Simulation summary

At the r2SCAN+rVV10 level, a surface Rh atom (bonded to 9 Rh, and to O of the adsorbate; 0.1 Å above the adsorbate-free surface's top heavy atom) beside reacted AlMe2(OiPr) (split into C4H10AlO (on Rh) and CH3 (on Rh)) on bare Rh(111) (coverage 1.01 per nm²) (remark: other products may be lower) shows a lower end of the Rh–Rh bond-length range of 2.67 Å, a largest bonded Rh–Rh distance of 2.75 Å and a distance from surface Rh to the bonded O atom of the adsorbate of 2.15 Å.